{"formula": "C on O's site near the interface of amorphous HfO2 on amorphous In3GaZn2O8", "case": "2.5 Å into the amorphous In3GaZn2O8 from interface 1", "xc": "TASK", "remark": "one site in one model; a metastable level in HSE06; the glass itself may hold the carrier; includes a wider rearrangement of the stack; its depth differs with its charge; the same calculation in HSE06 missed its lab check", "transition level above valence band of amorphous In3GaZn2O8 (+3/+2) [eV]": 1.24}